First-principles data

LaPd2Al10 in Fmmm by r²SCAN -> cell volume per atom 17.1 Å3/atom
Hf<sub>2</sub>ZrIr<sub>2</sub>In<sub>3</sub> in Amm2 by r²SCAN -> interband contribution to ε<sub>2</sub> at 3 eV 15, interband contribution to ε<sub>2</sub> at 5 eV 13
ZnMo<sub>2</sub>O<sub>7</sub> in P2<sub>1</sub> by r²SCAN -> hole effective mass at 18 degrees from the crystallographic a direction 2.8 m₀, hole mass along the b-axis 4.5 m₀, hole effective mass at 18° from the normal to the ab plane 15 m₀
RbAg<sub>7</sub>Br<sub>12</sub> in Im-3 by r2SCAN+rVV10 -> partial DOS of Ag 4d states at E<sub>F</sub> per eV and Ag atom 0.74, partial DOS of Br 4p states at E<sub>F</sub> per eV and Br atom 0.91
BaLaON in R3m by r²SCAN -> electron DOS effective mass 1.6 m₀, N<sub>c</sub> at 300 K 4.9e+19 cm^-3, spacing of the two lowest CBs 2.80 eV, effective mass (holes) 1.2 m₀, valence-band density-of-states effective mass 4.4 m₀, effective density of states in the valence band at 300 K 2.3e+20 cm^-3
TlPbF<sub>3</sub> in R3c by r2SCAN shifted to the HSE06 gap + SOC -> n(0) 1.90, high-frequency dielectric constant 3.61, refractive index at a wavelength of 589 nm 1.95, Δn(λ → ∞) 0.064, birefringence at a wavelength of 589 nm 0.074, Abbe value 23
C11H13NO3 in P21 by r2SCAN+rVV10 -> nearest-neighbour C–H distance 1.08 Å, nearest-neighbour C–O distance 1.22 Å, nearest-neighbour O–N distance 1.25 Å, d<sub>NN</sub>(C–C) 1.39 Å
AgAuSn<sub>6</sub> in R-3 by r²SCAN -> plasma frequency ω<sub>p</sub> 6.78 eV, r.m.s. Fermi speed 10.1 ×10⁵ m/s, ρ<sub>0</sub> × λ 11.5 ×10⁻¹⁶ Ω m², lowest plasma frequency ω<sub>p</sub> 6.68 eV, maximum plasma frequency 7.00 eV, product of bulk resistivity and mean free path (ρ<sub>0λ</sub>) along the optimal axis 11.4 ×10⁻¹⁶ Ω m²